Simulation summary

compound, symmetry, case, experiment, method, result
Cd₃SSe₂(100), Imm2, 8.6 Å thick layer, -, HSE06@PBE, electron affinity (EA) 4.12 eV
PdCoFe₂(110), P4/mmm, 3.8 Å thick layer, -, DFT-PBE, net magnetic moment μ 2.00 μB per atom
ordered Mg₀.₆Zn₀.₄O(001), Immm, 22.5 Å thick layer, -, DFT-PBEsol, VBM depth below vacuum 4.31 eV
SnGe2Si9, Cm, -, -, PET-OMat-S (machine-learned potential), heat of formation 0.06 eV atom⁻¹
RuTiZrSr₃O₉, P3m1, -, -, optB88-vdW, D(E) averaged from about 0.4 eV below to about 0.4 eV above EF 0.217 states/eV per atom; spin polarization ratio near the Fermi energy -58.64 %; highest spin moment of any atom 1.306 Bohr magnetons
AgAs₂(001), Pnnm, 6.8 Å thick layer, -, DFT-PBEsol, D(E) averaged from about 0.2 eV below to about 0.2 eV above EF 0.315 states/eV per atom
Mo₃Nb₃N₄, P4mm, "C_N center (site 1 of 4), 25% C substitution", -, DFT-PBEsol, D(E) averaged from about 0.4 eV below to about 0.4 eV above EF 0.428 states/eV per atom
ordered SnS₀.₅Te₀.₅, R-3m, "Bi_Sn center, 1/14 substitution", -, DFT-PBEsol, substitution energy 0.70 eV
L12 Ni₃Si(111), -, 6.0 Å thick layer, -, RPBE, work function Φ 4.64 eV
wurtzite BAs, P63mc, -, "BAs (zincblende, F-43m): band gap 1.82 eV", DFT (r2SCAN), computed bandgap 1.33 eV
ZrNbO4, P-4m2, "Hf substituting for Zr, 1 in 4", -, DFT-PBE, lattice constant a 3.590 angstrom; unit cell dimension c 5.166 angstrom; mean dopant-site bond length (CN = 4) 2.055 angstrom; volume change per atom -0.350 %
FeB-type TiB(001), -, 9.1 Å thick layer, -, DFT-PBE, work function Φ 3.66 eV